Simulation summary

rev-vdW-DF2 gives H2 adsorbed on Rh(111) precovered with 2.5 (Cp) per nm² (1.57 nm² cell) (remark: an adsorbed state may be short-lived) a shortest bond from adsorbate H to surface Rh of 1.66 Å and a H-H bond length within the adsorbate of 0.98 Å.